We ran r2SCAN ΔSCF on the O atom (of those within 4 Å) whose 1s level changes most at interstitial H (charge -1) in InGaZnO<sub>4</sub> quenched into the amorphous state at 270 K ps⁻¹ (remark: not checked against measurements; a learned potential made the glass; some sites aren't minima in HSE06; some sites include a lasting rearrangement of the glass; most sites probably have a lower form) and found that its scatter (1σ) of the core-level O 1s binding-energy shift (over 32 sites) is 0.39 eV.